Simulation summary

SeO2 in P42/mbc, +2.25% shear strain between [110] and [001] by r2SCAN+D3(BJ) -> minimum optical phonon frequency ω_min at the Γ point (imaginary modes negative) 47.99 1/cm
InCaSrNaBr6 in No. 146 by PBEsol -> minimum optical phonon frequency ω_min at the Γ point (imaginary modes negative) 38.19 1/cm, relative permittivity εr (electronic contribution, averaged over directions) 3.458, direction-averaged n(0) 1.860, signed birefringence (nε − nω) -0.018
WHfS2Te2 in No. 187 by rVV10 -> minimum optical phonon frequency ω_min at the Γ point (imaginary modes negative) 21.34 1/cm
ordered Cd0.5Hg0.5InF5 in No. 2, at the lattice parameters of ZnHgIn2F10 by r²SCAN -> minimum optical phonon frequency ω_min at the Γ point (imaginary modes negative) -48.73 1/cm, relative permittivity εr (electronic contribution, averaged over directions) 2.499, direction-averaged n(0) 1.581
In4BiSb3 (indium bismuth antimonide) in No. 215, uniaxially strained by +2.4% along [001], zero transverse strain by PBEsol -> minimum optical phonon frequency ω_min at the Γ point (imaginary modes negative) 31.85 1/cm
Au4Si in I-42m, -4.5% uniaxial strain along [110] by PET-OMat-S (machine-learned potential) -> minimum optical phonon frequency ω_min at the Γ point (imaginary modes negative) 23.31 1/cm
α-GeTe in R3m, +0.5% uniaxial strain along [1-100] by HSE06 -> minimum optical phonon frequency ω_min at the Γ point (imaginary modes negative) 103.2 1/cm
MgHgZn2Te4 in I-4 by PBEsol -> minimum optical phonon frequency ω_min at the Γ point (imaginary modes negative) 36.21 1/cm